First-principles data

compound & space group & method & calculated bandgap energy [eV] \\
\hline
trigonal SnMgSe2 & P-3m1, trigonal & HSE06 hybrid DFT & 0.65 \\